We ran r2SCAN on HSE06 geometries on substitutional chlorine in Si (spin-1/2 center with charge 0 and roughly C1 symmetry) (remark: may be spin-contaminated) and found that its net spin on all the Cl atoms is 0.06 electrons and its net spin on all the Si atoms is 0.94 electrons.
When the chlorine-scandium pair (Cl(O)–Sc(Zr)) in monoclinic ZrO2 [P21/c] (S = 1/2 center of charge -1 and roughly C1 symmetry, on the O site coordinated by 3 Zr at 2.09 Å on average) is calculated with HSE, the net spin on all the Cl atoms is 0.01 electrons, the net spin on all the O atoms is 0.28 electrons, the net spin on all the Sc atoms is 0.00 electrons and the net spin on all the Zr atoms is 0.70 electrons.